Simulation summary

Formula  Symmetry  Case  Theory  Remark  Result
N2O adsorbed on the Rh (111) facet  -  -  optB88-vdW//rev-vdW-DF2  the same calculation in rev-vdW-DF2 missed its lab check  adsorption energy ΔE_ads (exothermic negative) -0.57 eV; ΔE_form with NH3, H2O and H2 gases as the energy reference 3.72 eV
2×1-reconstructed Si(001) with all other surface sites terminated by Cl  -  reaction C2H4(g) → C2H4* (addition to dangling bonds; one C atom bonds to each site) at the two atoms of one dimer (bare Si and bare Si), 2.36 nm² cell  r²SCAN+rVV10  -  length of the new C-Si bond in the product (shorter of two) 1.93 Å; length of the new C-Si bond in the product (longer of two) 1.93 Å
densified non-crystalline SiO2  -  one Ar atom, at one cell's lowest site, centred 2.98 Å from the nearest atom of the undisturbed glass, closest contact Ar to O 3.06 Å  r²SCAN+rVV10  not checked against measurements; the glass is a bond-switching model  gas insertion energy E_ins (w.r.t. the free gas, negative for binding) -0.26 eV; ZPE correction to E_sol 0.02 eV
gas-phase reaction Zr(NMe2)4 + H2S → Zr(NMe2)3(SH) + HNMe2  -  -  transition-state theory on ωB97M-V//PBE0-D3(BJ)  not checked against measurements; the reactants first form a complex; the barrier from the reactants' complex may be much higher  log10 of the effective first-order rate constant in s⁻¹ for 100 Pa of coreactant at 200 °C 2.0; log10 of the effective first-order rate constant in s⁻¹ for 100 Pa of coreactant at 300 °C 2.1; log10 of the effective first-order rate constant in s⁻¹ for 100 Pa of coreactant at 400 °C 2.1
RuCl2(CO)* on mixed Ru/Si-terminated RuSi(110) (CsCl structure)  -  -  rev-vdW-DF2  this method missed its lab check  formation energy (reference states: Ru(s), CH4(g), H2O(g), HCl(g), H2(g)) 0.11 eV
the reaction RuO4(g) + 8/3 NH3(g) → Ru(s) + 4/3 N2(g) + 4 H2O(g)  -  -  ωB97M-V with measured sublimation enthalpies  this method missed its lab check  enthalpy change of the reaction at 298 K -8.18 eV
interfacial F in the Rh(111)/Ta-TaN(0001) coincidence interface (Ta-terminated TaN, WC structure type)  -  one solute atom per 1.00 nm², matched at 16:13 surface cells, rotated by 13.9°, TaN strained by 1.5% and 1.5%  r2SCAN meta-GGA  this method missed its lab check; an idealized interface, with no sites tried inside the TaN; the host has moments that may be an artifact; the conductor would break within itself first  free-surface minus interface segregation energy per solute atom (Rice-Wang, negative = embrittling), with the solute on the Rh fracture surface -0.78 eV; work of separation with solute minus that without, per area (solute on the Rh side of the fracture) -0.12 J/m2
amorphous oxide with a metal composition of In:Ga:Zn = 1:3:6  -  O atom (neighbours Ga at 1.87 Å (which has 4 O), Zn at 1.97 Å (4 O), Zn at 1.97 Å (4 O), Zn at 2.25 Å (5 O)), defect-free, quenched sample 2, 1 eV broadening, energy scale calibrated to ZnO's measured peak  r²SCAN with a full core hole  such values missed their lab check; a learned potential made the glass  photon energy at which the O K-edge absorption cross section first reaches 0.25 Mb 532.28 eV; centre of gravity of the oxygen K-edge X-ray absorption spectrum over 528–548 eV 538.62 eV; photon energy of the 1st of 3 absorption maxima at the oxygen K edge 535.1 eV; O K-edge absorption peak energy (2nd of 3 peaks) 537.2 eV; energy of the 3rd of 3 peaks in the O K-edge XAS spectrum 541.8 eV
FeB-type HfSi  -  r2SCAN structure, axes b < c < a  r²SCAN+SOC  -  mean Fermi velocity vF 4.93 ×10⁵ m/s
amorphous InGaZnO4 of low density (5.53 g/cm³)  -  O atom (bonded to 1 In, 1 Ga and 2 Zn; 2.72 Å from the defect) at an O vacancy holding two H (charge 0; as two H on metals; the missing O was bonded to 4 In; nearest metals In at 2.1 Å, In at 2.3 Å, In at 2.3 Å, In at 2.5 Å and Zn at 3.5 Å)  LAK on r²SCAN geometries  such values missed their lab check; a learned potential made the glass; the structure isn't a minimum in HSE06  ¹⁷O C_Q 3.25 MHz
CH3CHCH2 adsorbed on Co/Si-terminated CoSi(100)  -  -  rev-vdW-DF2  this method missed its lab check  adsorption energy ΔE_ads (exothermic negative) -1.32 eV; formation energy relative to CH4(g) and H2(g) 1.51 eV
zinc blende Si0.5Ge0.5  F-43m, cubic  interstitial Fe (Fe_i), an ordered alloy, charge +1, spin 3/2, about C3v symmetry, nucleus: Ge with 4 Si at 2.38 to 2.40 Å, 4.89 Å from the atom with the most spin  PBEsol on HSE06 geometries  -  site spin magnetisation (Voronoi-cell integration) 0.024 electrons
clean W(110) surface  -  (cyclopentadienyl)tris(dimethylamido)hafnium adsorbed on a full inhibitor layer of HCOOH (bound by HCOOH → CHO2* + ½ H2; 7.4 per nm²), less one molecule per cell,, 1.48 nm² cell, gas at 10 Pa  transition-state theory on optB88-vdW//r²SCAN+rVV10  not checked against measurements; with estimated vibrations  log10(equilibrium coverage) of the molecularly adsorbed species at 250 °C, as a fraction of sites and with reactions neglected -4.8
α-Al2O3  -  Al-site C adjacent to Al-site C (CAl–CAl), charge -2, atom: O with 1 C at 1.42 Å and 3 Al at 1.92 to 2.20 Å, 1.4 Å from the defect  HSE06 ΔSCF on r²SCAN geometries  such values missed their lab check  O 1s XPS chemical shift relative to the defect-free host 1.13 eV
gaseous Zn(NH2)2  -  name: diamidozinc  ωB97M-V without VV10//ωB97X-D3(BJ)  -  permanent dipole moment 1.07 D
hydroxylated m-ZrO2(-111) at a bridging OH coverage of 4.5 nm⁻²  -  surface O atom (bonded to 3 Zr, and to Hf of the adsorbate; 1.2 Å below the adsorbate-free surface's top heavy atom) beside the adsorbed product of the step O-HfCl3* + H2O → O-HfCl2(OH)* + HCl (earlier: HfCl4 binds at O-H and loses Cl as HCl), coverage 0.75 per nm²  r²SCAN on r²SCAN+rVV10 geometries  the product may have lower forms  ground-state Bader charge of O -1.34 e; O Bader charge (core-hole state, incl. hole charge) -0.83 e
GeSe2 in non-crystalline form  -  reaction Se-Se + HF → Se-F + H-Se of one molecule with one Se-Se bond, at one 2.31 Å bond picked as typical, with the attacked Se bonded to 1 Se and 1 Ge, and the leaving Se to 1 Se and 1 Ge at an angle of 100° to the bond  transition-state theory on r²SCAN+rVV10  not checked against measurements; a learned potential made the glass; the attacked bond doesn't fully break; no tunnelling or back reaction  common logarithm of the preexponential factor A in s⁻¹ (T = 900 °C, zero-point contribution included) 12.1
TiCl4 on clean GaSb(110)  -  coverage 0.63 per nm², intact  ωB97M-V//r²SCAN+rVV10  the same calculation in r2SCAN+rVV10 missed its lab check  adsorbate binding energy Eb (more negative = stronger binding) -0.83 eV
SiMe3(NHSiMe3) adsorbed on fluorinated monoclinic HfO2(001), with 7.6 bridging F per nm²  -  coverage 0.95 per nm², intact  r²SCAN+rVV10  not checked against measurements; one of several forms of this termination; the surface is metastable, as it has a lower form  adsorbate binding energy Eb (more negative = stronger binding) -1.09 eV
a (001) superlattice of rock-salt SrO and BaO  -  1 and 1 cation planes in turn, stress-free, space group P4/mmm  DD-PBE0 on r²SCAN+rVV10 geometries  not checked against measurements; its symmetry isn't settled  computed VBM–CBM gap 4.26 eV
gas-phase dissociative ionization e⁻ + AlMe2(tBu) → AlMe(tBu) + CH3⁺ + 2 e⁻  -  -  B2GP-PLYP-D3(BJ)//ωB97X-D3(BJ)  not checked against measurements  thermodynamic threshold energy at 0 K 13.20 eV
gaseous HfH(CH3)Cp2  -  -  ωB97X-D3(BJ)  -  total dipole moment 2.21 D
monoclinic (P21/c) HfO2 with Si on 3.12% of the cation sites and Ti on 3.12% of the cation sites  -  stress-free, one quasi-random Hf30SiTiO64 cell  DFT-LDA  not checked against measurements  smallest pseudocubic lattice constant 5.028 Å; intermediate pseudo-cubic cell parameter 5.102 Å; long-axis lattice parameter of the pseudocubic cell 5.220 Å
amorphous oxide with a metal composition of In:Ga:Zn = 1:2:1  -  Zn atom (bonded to 4 O at 1.93 to 2.10 Å), defect-free, quenched sample 3  LAK on r²SCAN geometries  such values missed their lab check; a learned potential made the glass  ⁶⁷Zn C_Q 21.5 MHz